DFT results

| compound | system | functional | remark | electron affinity [eV] |
|---|---|---|---|---|
| MoO2 | isolated sheet | RPBE | - | 5.7 |
| HfTe2I2 | sheet | BLYP | - | 3.9 |
| Sb2S3 | isolated sheet | r²SCAN+D4 | - | 5.0 |
| PtS2 | isolated sheet | r²SCAN | - | 4.6 |
| MgI2 | isolated sheet | vdW-DF-cx | - | 2.5 |
| GaInSSe | isolated sheet, +4.8% in-plane uniaxial strain perpendicular to the shortest lattice vector, other dimensions fixed | PBEsol+D3(BJ) | doubtful | 5.0 |
| WS2 | sheet | PBEsol | - | 3.8 |
| VPO3 | isolated sheet | HSE06 | doubtful | 5.0 |